Computed values

Calculations on Co2 Ir1 Ni8 (space group C2/m, #12) (-1% uniaxial deformation along [010]) with GGA-PBEsol yield an a-axis length of 12.72 Å, a b of 3.458 Å, a c-axis lattice parameter of 5.562 Å, a density of 10.96 g/cm3, a mean nearest-neighbor separation of 2.436 Å and a distance from nickel to the closest atom in its first coordination shell of 2.420 Å.

Calculations on N (nitrogen) (space group C2/c, #15) with HSE06+D3 yield an a-axis length of 6.299 Å, a b of 4.083 Å, a c-axis lattice parameter of 6.932 Å, a density of 1.101 g/cm3, a mean nearest-neighbor separation of 1.102 Å and a lattice parameter β (conventional cell) of 108.6 °. As measured, N2 (cubic, Pa-3) has a density of 1.03 g/cm³.